Computed values

At the ωB97M-V//ωB97X-D3(BJ) level, the gas-phase dissociative electron attachment e⁻ + Mo(NtBu)2(NMe2) → Mo(NtBu)2 + NMe2⁻ (remark: not checked against measurements; a ground state's spin is unsure) shows a thermodynamic threshold energy at 0 K of 3.15 eV.
According to transition-state theory on r²SCAN+rVV10, the reaction O-H* + Si2Cl6 → O-Si(SiCl3)Cl2* + HCl (first ligand exchange; SiCl3 = trichlorosilyl) on alpha-cristobalite SiO2 (101) surface, single silanol coverage 4.9 /nm² (cell cross-section 1.63 nm² parallel to the surface) (remark: this method missed its lab check on barriers) has a log10 of the gas-surface reaction rate in s⁻¹ per free site at a reactant gas pressure of 1 Torr and 100 °C of -2.5, a log10 of the gas-surface reaction rate in s⁻¹ per free site at a reactant gas pressure of 1 Torr and 200 °C of -2.2, a log10 of the gas-surface reaction rate in s⁻¹ per free site at a reactant gas pressure of 1 Torr and 300 °C of -1.9, a log10 of the gas-surface reaction rate in s⁻¹ per free site at a reactant gas pressure of 1 Torr and 400 °C of -1.7, a log10 k (s⁻¹) for barrier crossing from the adsorbed state, 100 °C of 2.7 and a log10 k (s⁻¹) for barrier crossing from the adsorbed state, 200 °C of 4.6.
At the B2GP-PLYP-D3(BJ)//ωB97X-D3(BJ) level, the gas-phase dissociative electron attachment e⁻ + ZnH(NHtBu) → Zn(NHtBu)⁻ + H (remark: not checked against measurements) shows a thermodynamic threshold energy at 0 K of 2.16 eV.
At the ωB97M-V/SMD//B3LYP-D4 with no outer waters level, the aqueous conversion of [Zn(HS)(H2O)4]⁺ (distorted trigonal bipyramidal, singlet) to [Zn(HS)(H2O)3]⁺ (tetrahedral, singlet) (balanced by liquid water; ligand, in any protonation state: sulfide) (remark: not checked against measurements) shows a change in standard Gibbs free energy at 25 °C of 0.1 kJ/mol.
According to r²SCAN with semicore states, an O atom (bonded to 1 In, 1 Ga and 1 Zn at 1.80 to 2.05 Å) in a-InGaZnO (In:Ga:Zn = 3:1:2) (melt-quench model no. 5, without defects) (remark: such values missed their lab check; a learned potential made the glass) has a nuclear quadrupole coupling constant C_Q of ¹⁷O of 5.39 MHz.
According to optB88-vdW//r²SCAN+rVV10, Mo(C6H6)2 adsorbed on a full inhibitor layer of acetic acid (bound by AcOH + NH2* → C2H3O2* + NH3; 4.3 per nm²), less one molecule per cell, on amorphous Si3N4, surface groups: 4.3 NH2/nm² + 4.3 NH/nm² (cell footprint 1.16 nm²) (remark: not checked against measurements; a structure isn't fully relaxed; one patch of a glass that a learned potential made; the slab has a lower form) has a non-dissociative adsorption energy (negative if bound) of -1.03 eV.
According to ωB97M-V/SMD//B3LYP-D4, the aqueous cleavage of the Si-O bond of Si(OH)3-OSi(OH)3 (a cluster model of SiO2) by HF2⁻ (6 further explicit waters, etchant at 1 mol/L, associative path) (remark: this method missed its lab check) has an electronic complexation energy (reactant complex minus separated reactants) of -74.5 kJ/mol, a TS1 electronic energy relative to the free reactants (Si-F bond forms) of -33.1 kJ/mol, a ΔE_elec of the intermediate (adduct) vs. separated reactants of -67.0 kJ/mol, an E_elec(TS2, Si–O breaking and H transfer) − E_elec(separated reactants) of -34.2 kJ/mol and an electronic energy of the post-reactive complex measured from the reactants at infinite separation of -63.9 kJ/mol.
At the r²SCAN level, cubic In2O3 (space group Ia-3) in which Ga replaces 3.12% of the In atoms (9.5×10²⁰ cm⁻³) (periodic array of neutral dopants, site beside 6 O, at the undoped r2SCAN lattice, a competing form, moved to the site beside 6 O, site symmetry 2) (remark: not checked against measurements) shows an energy relative to the preferred form with site symmetry -3 of 0.11 eV, an avg. NN bond length at the Ga atom of 2.069 Å, a shortest Ga nearest-neighbor distance of 2.002 Å, a d_max(Ga–NN) of 2.126 Å and a displacement of the Ga atom from its ideal lattice site of 0.00 Å.
According to optB88-vdW//r²SCAN+rVV10, the reaction C3H7O* → C3H6 + O* + H* at a full inhibitor layer of isopropanol (bound by iPrOH + OH* → C3H7O* + H2O; 5.0 per nm²) on amorphous HfO2 with 6.7 OH per nm² (1.19 nm² cell) (remark: r2SCAN+rVV10 missed its lab check on layers' densities and losses; one patch of a glass that a learned potential made) has a ΔE_rxn (adsorbed products) of 0.71 eV, a ΔEr (gaseous product desorbed) of 1.17 eV and a desorption energy of the gaseous by-product of 0.46 eV.
At the r²SCAN level, an O atom (bonded to 3 In and 1 Ga; 2.75 Å from the defect) at an O vacancy holding one H (charge +1; as H on metal; the missing O was bonded to 3 In; nearest metals In at 2.0 Å, In at 2.2 Å, In at 2.3 Å, Ga at 3.2 Å and Zn at 3.6 Å) in amorphous InGaZnO4 of low density (4.75 g/cm³) (remark: such values missed their lab check; a learned potential made the glass) shows a nuclear quadrupole coupling constant C_Q of ¹⁷O of -0.60 MHz and an EFG asymmetry parameter η of 0.77.
According to r²SCAN with semicore states, an In atom (bonded to 5 O at 2.06 to 2.25 Å) in a-InGaZnO (In:Ga:Zn = 2:1:1) (melt-quench model no. 2, without defects) (remark: such values missed their lab check, which had only other elements; a learned potential made the glass; the sign means little, as η is near 1) has a quadrupole coupling constant C_Q of ¹¹⁵In of 316 MHz.
According to binary-encounter-Bethe (BEB) theory on Hartree-Fock orbitals with an ωB97M-V threshold, gaseous HfCl4(AsH3) (name: (arsine)tetrachlorohafnium) (remark: not checked against measurements; Hartree-Fock's electronic state may differ from DFT's) has a total electron ionization cross section at 12 eV of 0.234 Å², a total electron ionization cross section at 15 eV of 2.08 Å², a total electron ionization cross section at 20 eV of 7.41 Å², a total electron ionization cross section at 30 eV of 14.1 Å², a total electron ionization cross section at 50 eV of 19.2 Å² and a total electron ionization cross section at 70 eV of 20.1 Å².
According to HSE06, substitutional C (C_Si) in diamond cubic Si has an only thermodynamically stable charge state of 0.00 e.
According to r²SCAN+rVV10, the reaction [C6H5N]H* + MoO2Cl2 → [C6H5N]MoOCl2(OH)* at a full inhibitor layer of aniline (bound by aniline + OH* → C6H6N* + H2O; 3.9 per nm²) on amorphous Ta2O5 with 4.7 OH per 100 Å² of surface (cell footprint 1.27 nm²) (remark: one patch of a glass that a learned potential made; the slab has a lower form) has an interatomic distance between the reacting hydrogen and oxygen atoms at the transition state of 1.16 Å, an interatomic distance between the reacting molybdenum and nitrogen atoms at the transition state of 2.40 Å and an interatomic distance between the reacting nitrogen and hydrogen atoms at the transition state of 1.40 Å.
According to collision-limit rate theory on PW6B95-D3(BJ)//ωB97X-D3(BJ), the gas-phase protolysis ZnCl2 + HN(CH3)2 → Zn(N(CH3)2)Cl + HCl (remark: the same calculation in ωB97M-V missed its lab check on rates; no saddle was found, and the real rate may be far lower) has a common logarithm of an upper bound on the second-order rate coefficient in cm³ molecule⁻¹ s⁻¹ at 100 °C in the infinite-pressure limit of -25.8, a common logarithm of an upper bound on the second-order rate coefficient in cm³ molecule⁻¹ s⁻¹ at 200 °C in the infinite-pressure limit of -22.3, a common logarithm of an upper bound on the second-order rate coefficient in cm³ molecule⁻¹ s⁻¹ at 300 °C in the infinite-pressure limit of -20.0 and a common logarithm of an upper bound on the second-order rate coefficient in cm³ molecule⁻¹ s⁻¹ at 400 °C in the infinite-pressure limit of -18.4.
At the harmonic transition-state theory on r²SCAN+rVV10//rev-vdW-DF2 level, the reaction Al(CH3CH(CH2)CH3)2(Cp)* → Al(CH3CH(CH2)CH3)2* + (Cp)* on Al-terminated RuAl(100) (remark: the same calculation in rev-vdW-DF2 missed its lab check on barriers; no saddle, and the path may rise further) shows a log10(k1/s⁻¹), forward step, T = 200 °C of 10.5, a log10(k1/s⁻¹), forward step, T = 300 °C of 10.8, a log10(k1/s⁻¹), forward step, T = 400 °C of 11.0, a lg(k_rev/s⁻¹) at 300 °C, site-normalised, unit coverages of 9.6 and a log10 of the reactive sticking coefficient at 300 °C of 0.0.